DFT results

formula & case & theory & remark & vibrational frequency in the harmonic approximation [cm-1] \\
\hline
amorphous SiO2 with 4.1 OH per nm² & band of the antisymmetric C-H stretch of CH2 bonded to two C (one mode per cell) at the reacting site before the step O-H* + O-Ru(EtCp)* → (O)2Ru* + EtCpH (earlier: Ru(EtCp)(dmpd) binds at O-H and loses dmpd as Hdmpd; dmpd = 2,4-dimethylpentadienyl), 1.5 nm² cell & DFT-PBEsol & such values missed their lab check in r2SCAN+rVV10; one small patch, and a learned potential made the glass & 2977 \\
rhombohedral AlLaO₃ & complex formed by a H interstitial and a H interstitial, charge 0, Ci symmetry, local vibrational mode: the highest of 5, mainly a stretch of H-H & RPBE at r²SCAN's lattice & - & 3872 \\